Computed values

Task: estimate the PBEsol result for InGa2BP4 (R3m) (+0.5% biaxial strain in the (0001) plane).
Answer: strain energy 0.525 meV/atom and ⟨σ$_∥$⟩ (tension positive) 0.872 GPa

Task: estimate the MACE-MPA-0 (machine-learned potential) result for orthorhombic VMnIrNi (Pmmm) (under uniaxial strain of -1% in the [100] direction).
Answer: strain energy 0.801 meV/atom and axial stress under uniaxial loading (tensile positive) -1.942 GPa